rev-vdW-DF2 gives MoN(CO)(ads) on Mo(110) a q_Bader(ads) of -1.46 e, a ΔWF on adsorption, 1.12 nm² per adsorbate of -0.08 eV and a highest unscaled harmonic adsorbate frequency ω_max of 1526 1/cm.
ωB97M-V//r²SCAN+rVV10 gives the reaction O-W(NtBu)2(NMe2)* + H2O → O-W(NtBu)2(OH)* + HNMe2 (co-reactant's ligand exchange; following O-H* + W(NtBu)2(NMe2)2 → O-W(NtBu)2(NMe2)* + HNMe2; the grafted W is bonded to one O and one OH of the surface) on amorphous InGaZnO4 with 6.9 OH per nm² (1.16 nm² cell) (remark: not checked against measurements; one patch of a glass that a learned potential made) an E_ads of the unreacted molecule (negative = bound) of -0.93 eV, an energy of the separated products relative to the separated reactants of -0.43 eV, an overall reaction energy at the best site found, separated reactants to separated products of -0.51 eV, a reaction energy to the adsorbed product state, referenced to the separated reactants, before desorption of -0.48 eV and a desorption energy E_des (gaseous product) of 0.05 eV.
transition-state theory on rev-vdW-DF2//r²SCAN+rVV10 predicts that the reaction SiHCl3(g) → SiHCl2* + Cl* (dissociative adsorption; SiHCl2 goes to the Ge atom and Cl to the Si atom) at two neighbouring rebonded atoms at a step's foot (bare Si and bare Ge) on otherwise H-passivated Si(001)-2×1 surface with rebonded SB steps (4.73 nm² supercell) (remark: r2SCAN+rVV10 missed its lab check on barriers) has a log10 of the reaction rate per free site in s⁻¹ from the gas at 1 Torr and 400 °C of 3.7, a log10 of the reaction rate per free site in s⁻¹ from the gas at 1 Torr and 600 °C of 3.2, a log10 of the reaction rate per free site in s⁻¹ from the gas at 1 Torr and 800 °C of 3.0, a log10 of the reaction rate per free site in s⁻¹ from the gas at 1 Torr and 1000 °C of 2.8, a base-10 logarithm of the rate constant (s⁻¹) at 400 °C, with the adsorbed state as the initial state of 10.2 and a base-10 logarithm of the rate constant (s⁻¹) at 600 °C, with the adsorbed state as the initial state of 10.6.
r²SCAN with HSE06 band edges gives interstitial Si in ordered Hf0.5Zr0.5O2 [Cmmm] (remark: a lower state may be missing; such peaks were too low in GaN) a PL peak position for radiative hole capture by the -2 charge state of 3.12 eV.
DD-PBE0 on r²SCAN+rVV10 geometries gives TiO2 with a rutile-type crystal structure ((111) epilayer with +0.5% biaxial strain, sp. gr. C2/c) (remark: not checked against measurements; its symmetry isn't settled) a theoretical E_gap of 3.01 eV.
detailed balance with unit sticking on rev-vdW-DF2 gives HI adsorbed on Al-terminated Al3Ta(110) (remark: this method missed its lab check on binding energies; some starts fell apart, so it may be short-lived) a log10 k_des(200 °C) in s⁻¹ of 11.5, a log10 k_des(300 °C) in s⁻¹ of 11.9 and a log10 k_des(400 °C) in s⁻¹ of 12.2.
PBEsol on HSE06 geometries predicts that a complex of Al at the Si position and interstitial C in 4H-SiC (4H polytype, charge 0, spin 1/2, on the quasi-cubic site of Si, about Cs symmetry, nucleus: Si with 4 C at 1.80 to 1.86 Å, 1.8 Å from the atom with the most spin, mean of 2 alike) (remark: the isotropic part lacks core polarization) has a Si-29 contact hyperfine constant of -84.0 MHz and a ²⁹Si anisotropic HFCC A_aniso (A∥ = A_iso + 2A_aniso) of -10.5 MHz.
DFT-r2SCAN gives an O atom (bonded to 4 In; to 3 In without the defect; 3.45 Å from the defect) at interstitial H (charge -1; as a hydroxyl; nearest metals In at 2.6 Å, In at 2.7 Å, In at 2.7 Å, In at 3.2 Å and In at 3.2 Å) in amorphous In2O3 (a-In2O3) (remark: such values missed their lab check; a learned potential made the glass; it may ionize in a larger cell; metals trap two of the electrons, and in HSE06 such forms are almost never as stable as charge +1; includes a lasting rearrangement of the glass) a nuclear quadrupole coupling constant C_Q of ¹⁷O of 4.96 MHz and a quadrupole asymmetry parameter η of 0.45.
r²SCAN+rVV10 predicts that Mn substituting for Se in free-standing monolayer 2H-WSe2 (remark: a lower bound, as the guest's own compounds aren't counted; not checked against measurements) has a formation energy of the neutral defect (W-rich, Mn from α-Mn) of 2.12 eV and a formation energy of the neutral defect (Se-rich, Mn from α-Mn) of 2.93 eV.
r²SCAN + SOC + Boltzmann transport with a constant mean free path gives Chevrel-phase Mo3Te4 (cell and coordinates from the r²SCAN meta-GGA) (remark: the same calculation in r2SCAN missed its lab check; its Fermi surface is small, so slight doping could change this greatly; the mean Hall coefficient's sign depends on the scattering that is assumed) an initial slope dρ_H/dB of the ordinary Hall resistivity for B ∥ a at 295 K (negative if electron-like) of -72.0 ×10⁻¹⁰ m³/C, an ordinary weak-field Hall coefficient at 295 K with the field along the c axis (negative for electron-like carriers) of 88.7 ×10⁻¹⁰ m³/C and a direction-averaged ordinary low-field Hall coefficient RH at 295 K (negative for electrons) of -18.4 ×10⁻¹⁰ m³/C.
DFT-HSE06 gives interstitial O in amorphous In-Ga oxide (In:Ga = 1:1) (at a site where it rests at charge 0 as a peroxide ion, with O bonded to Ga at 1.96 Å, Ga at 2.01 Å, and O bonded to Ga at 1.89 Å) (remark: a learned potential made the glass; not checked against measurements, and a related check on crystals missed; one site in one model) a (2−/0) thermodynamic transition level above the valence band edge of 1.67 eV.
HSE06 on r²SCAN geometries gives an In atom (bonded to 5 O at 2.04 to 2.24 Å) in amorphous multicomponent oxide with In, Ga and Zn cations in a mole ratio of 3:2:1 (quenched structure 2, no defects) (remark: such values missed their lab check, which had only other elements; a learned potential made the glass) a ¹¹⁵In C_Q of -273 MHz.
harmonic transition-state theory on r²SCAN+rVV10//rev-vdW-DF2 predicts that the Ru(0001)-mediated dissociation Si(CH3)(OC(CH3)(CHC(CH3)(O)))_ad → SiOC(CH3)(CHC(CH3)(O))_ad + CH3_ad (remark: the same calculation in rev-vdW-DF2 missed its lab check on barriers) has a log10 k_fwd (s⁻¹) at 200 °C of -2.1, a log10 k_fwd (s⁻¹) at 300 °C of 0.5, a log10 k_fwd (s⁻¹) at 400 °C of 2.3 and a log10 of the reverse rate constant in s⁻¹ at 300 °C, per site at unit coverages of 3.2.
harmonic transition-state theory on r²SCAN+rVV10//rev-vdW-DF2 predicts that the reaction SiH3OC(CH3)(CHC(CH3)(O))* → acac* + SiH3* on Rh(111) (acac: acetylacetonate) (remark: the same calculation in rev-vdW-DF2 missed its lab check on barriers; a lower, chelated state may have been missed; the barrier may be far too high, as the path may not begin at the reactant's lowest pose; it probably has a faster way to split; no saddle was found on the path; the slab's lower magnetic state isn't used; a reactant or product has no intact minimum; further bonds break past the saddle) has a log10 k_fwd (s⁻¹) at 200 °C of 1.4, a log10 k_fwd (s⁻¹) at 300 °C of 3.8 and a log10 k_fwd (s⁻¹) at 400 °C of 5.4.
DFT-HSE06 gives an O vacancy near the SiO2/4H-SiC(11-20) interface (distance to interface 1 = 2.0 Å, in a-SiO2, Si coordination number 2) (remark: one site in one model; one charge is only metastable; the carrier is trapped on other atoms nearby; this method missed its lab check) an E(0/-1) − EV in terms of the 4H-SiC valence band edge of 3.33 eV, a 0/-1 ionization level below the CBM of 4H-SiC of -0.19 eV, a (0/-1) charge transition level above the a-SiO2 VBM of 5.69 eV and a (0/-1) charge transition level below the CBM of amorphous SiO2 of 1.78 eV.
r²SCAN+rVV10 with PBEsol's Born charges and ε∞ gives rutile TiO2 with 2 Al for Ti and 1 O vacancy in 16 formula units (lowest arrangement found, (110) film clamped to the lattice of MoO2, space group C2, the ideal rutile cell's axes a ≤ b, single domain at 0 K and fixed strain) (remark: this method missed its lab check; the rutile cell can't hold a distortion that may lower it; functionals disagree on whether it's polar; for one orientation of the dopants; undoped rutile TiO2 comes out much too soft) a smallest principal static dielectric constant εs,min of 53.2, a middle principal value of the diagonalised static permittivity tensor of 254 and a maximum principal static relative permittivity of 850.
r²SCAN ΔSCF gives a Ti atom (bonded to 1 O at 2.00 Å and 6 N at 2.12 to 2.23 Å; bonded to the added O; 2.5 Å into the electrode from the electrode's outer plane that the polarization points away from) at interstitial O (2.6 Å into the electrode from the electrode's outer plane that the polarization points towards) in a stack of orthorhombic Hf0.5Zr0.5O2 slab between the (111) surfaces of two TiN electrodes, with a further 5.6 O atoms per square nanometre (remark: atoms' shifts narrowly missed their lab check; one small model of the interface; the oxide has a head-to-head domain wall) a Ti 2p core-level shift relative to the same atom in the defect-free structure of 0.36 eV.
r²SCAN-D4/SMD//B3LYP-D4 predicts that HCl attack on a Ge(OGeH3)(OH)2-OGeH3 cluster representing GeO2 with Ge–O bond rupture in aqueous medium (explicit solvation by 3 extra waters, 1 molar etchant in preassociated form, associative channel) (remark: this method missed its lab check) has a free energy of the pre-reaction complex with respect to the isolated reactants at 25 °C of 3.9 kJ/mol, a ΔG_TS1 referenced to the separate reactants (Ge–Cl bond making and H transfer, T = 25 °C) of 11.8 kJ/mol, a Gibbs free energy of the intermediate (adduct) relative to the separated reactants at 25 °C of 13.0 kJ/mol, a free energy of the second transition state (Ge–O bond breaking) relative to the isolated reactants at 25 °C of 26.8 kJ/mol and a Gibbs energy ΔG of the post-reactive complex relative to the reactants at infinite separation (25 °C) of 14.2 kJ/mol.
ωB97M-V//ωB97X-D3(BJ) gives the gas-phase ion-pair formation e⁻ + CHFCl → CHCl⁺ + F⁻ + e⁻ (remark: not checked against measurements) a thermochemical threshold at 0 K of 10.61 eV.
transition-state theory on PBE0-D3(BJ) predicts that the gas-phase reaction AlHMe2 + H2O → AlHMe(OH) + CH4 (remark: not checked against measurements; the reactants first form a complex; the barrier from the reactants' complex may be much higher) has a log10 of the rate per molecule in s⁻¹ at a co-reactant partial pressure of 100 Pa and 200 °C of 4.4, a log10 of the rate per molecule in s⁻¹ at a co-reactant partial pressure of 100 Pa and 300 °C of 4.1 and a log10 of the rate per molecule in s⁻¹ at a co-reactant partial pressure of 100 Pa and 400 °C of 3.9.
RPBE-D3//r²SCAN+rVV10 predicts that clean alpha-phase Al2O3(0001) substrate after HfI4 adsorption (coverage 0.73 per nm², reacted: split into HfI3 (on Al and O) and I (on Al), 1 Hf-I bond opened) (remark: not checked against measurements; other products may be lower) has a ΔE_ads, reactive, from the gas phase (exothermic < 0) of -4.81 eV.
DFT-PBEsol gives orthorhombic Y3Ge5 (r²SCAN geometry, a < c < b setting) a G/A (ballistic) across (111) of 0.257 ×10¹⁵ S/m².
DFT-r2SCAN gives a Zn atom (bonded to 4 O; 3.49 Å from the defect) at an O vacancy (charge +2; the missing O was bonded to 1 In and 3 Zn; nearest metals Zn at 2.2 Å, Zn at 2.6 Å, In at 2.7 Å, Zn at 2.7 Å and Zn at 3.3 Å) in amorphous multicomponent oxide with In, Ga and Zn cations in a mole ratio of 3:1:1 (remark: not checked against measurements; a learned potential made the glass; without the cell's charged background, about 0.2 eV higher per unit of positive charge; with the core hole its sign may differ) a Zn 1s BE shift (initial state only) vs. mean Zn BE of the defect-free film of 0.23 eV and an initial-state chemical shift of the Zn 1s XPS binding energy from the same atom's defect-free value of 0.33 eV.
DFT-HSE06 gives HfO2 (polar orthorhombic, Pca2_1) co-doped with La on 6.25% and Gd on 6.25% of cation sites, with charge-compensating vacancies on 3.12% of the O sublattice (no applied stress, random alloy modelled by one Hf28La2Gd2O62 SQS, single-domain, axis convention: 1 the longest axis, 3 parallel to P on the fluorite-referenced branch) (remark: not checked against measurements; the polar phase is strongly distorted) a C11 of 337 GPa, a C22 of 386 GPa, a C33 of 388 GPa, a C23 of 133 GPa, a C13 of 107 GPa and a C12 of 138 GPa.
PBEsol on r²SCAN geometries predicts that Zn at the Al position in CuAl2 [I4/mcm] (chemical-potential range limited by precipitation of the pure elements or by vacancies forming spontaneously, without other compounds as competing phases) (remark: not checked against measurements) has a dissolution energy of Zn from bulk Zn (Cu-rich) of 0.10 eV and a dissolution energy of Zn from bulk Zn (Al-rich) of 0.36 eV.
TASK gives an N vacancy near the interface of Si2N2O on Si(001) (2.6 Å into the amorphous Si2N2O from interface 2, at a site bonded to 3 Si) (remark: one site in one model; shallow levels aren't counted; the defect moves or rebonds away from this site; a lower state of another sort isn't counted) an energetically favored charge state with EF at the VBM of silicon of 1 e and a q(EF = EC), Si of 0.00 e.
DFT (LDA) predicts that (Be, Ta) co-doped anatase TiO2 (1 Be_Ti + 2 Ta_Ti in 8 f.u.) (space group P1, lowest-energy configuration sampled, fully relaxed at zero pressure, a ≤ b in the parent anatase frame, single domain, strain held fixed, 0 K) (remark: the same calculation in r2SCAN+rVV10 missed its lab check; the cell is polar, so this may be a frozen ferroelectric's response) has a relative permittivity εr in the b direction from the D–E chord between ±1 MV/cm of 43.9, an induced polarization along b at 1 MV/cm (stiffer sense) of 3.76 μC/cm2, an energy storage density at 1 MV/cm along b, in the stiffer direction of 1.86 J/cm³, an induced dipole moment per unit volume at 1 MV/cm along the dielectrically softer sense of b of 3.83 μC/cm2 and a Wst (1 MV/cm, E ∥ b, softer sense) of 1.91 J/cm³.
DLPNO-CCSD(T)/CBS//B3LYP-D4 plus ωB97M-V/SMD solvation gives the aqueous-phase attack of the OH⁻ ion that cleaves the Si–N bond of Si(NH2)F2-NH2 (a cluster representing silicon nitride) (3 extra explicit H2O, [etchant] = 1 M, associative pathway) (remark: this method missed its lab check) a Gibbs energy ΔG of the post-reactive complex relative to the reactants at infinite separation (25 °C) of -78.0 kJ/mol.
DFT-r2SCAN gives an In atom (bonded to 5 O; to 6 O without the defect; 2.24 Å from the defect) at an O vacancy (charge 0; the missing O was bonded to 4 In; nearest metals In at 1.9 Å, In at 2.1 Å, In at 2.2 Å, In at 2.4 Å and Zn at 3.5 Å) in amorphous In-Zn-O with In:Zn = 1:1 (remark: such values missed their lab check, which had only other elements; a learned potential made the glass; it may ionize in a larger cell) a ¹¹⁵In C_Q of -198 MHz and a quadrupole asymmetry parameter η of 0.66.
ωB97X-D3(BJ) gives the product complex of the gas-phase reaction SiCl3(CH2CH2CH3) + Si(OH)(OSiH3)3 → SiCl2(OH)(CH2CH2CH3) + SiCl(OSiH3)3 (singlet; second reactant: a molecular model of a lone silanol; surface modeled: silica) a Si-Cl bond distance (bond that forms during the reaction) of 2.04 Å and a MBO(Si–Cl) for the bond formed during the reaction of 1.15.
LAK + Boltzmann transport with a constant relaxation time predicts that Heusler LuCu2In [Fm-3m] (r2SCAN structure) (remark: the same calculation in r2SCAN missed its lab check on Hall coefficients for a constant mean free path; the mean Hall coefficient's sign depends on the scattering that is assumed) has a normal Hall coefficient at 295 K (low field, negative for n-type conduction) of -0.038 ×10⁻¹⁰ m³/C.
r²SCAN on HSE06 geometries gives interstitial H in HfO2 [Pca2_1] (charge 0, spin 1/2, about C1 symmetry, nucleus: Hf with 7 O at 2.08 to 2.25 Å and 1 H at 2.54 Å, 2.54 Å from the atom with the most spin) (remark: hardly checked against measurements for such a metal; this charge is never the stable one; the electron may be partly the host's own; the orbital term is left out, and may be large; the isotropic part lacks core polarization) an A_iso(¹⁷⁷Hf) of 7.59 MHz and a ¹⁷⁷Hf anisotropic hyperfine parameter b (A∥ = a + 2b) of 8.63 MHz.